Simulation summary

| Crystal | Space group | System | Method | E(ε) − E(0) [meV atom⁻¹] | Uniaxial stress (tension positive) [GPa] |
|---|---|---|---|---|---|
| ordered In0.25Ga0.75Te | P3m1 | ε_[1-100] = +2%, uniaxial | PBE+D3(BJ) | 2.100 | 1.126 |